amorphous Ga-Zn oxide (Ga:Zn = 5:1), O atom (bonded to 3 Ga; 2.80 Å from the defect) at an O vacancy (charge +2; the missing O was bonded to 3 Ga; nearest metals Ga at 2.0 Å, Ga at 2.1 Å, Ga at 2.7 Å, Ga at 2.7 Å and Zn at 3.2 Å) by r2SCAN (remark: not checked against measurements; a learned potential made the glass; without the cell's charged background, about 0.2 eV higher per unit of positive charge; with the core hole its sign may differ) => initial-state O 1s binding-energy shift (relative to its element's mean in the defect-free film) 0.23 eV, initial-state O 1s binding-energy shift (relative to the same atom without the defect) 0.11 eV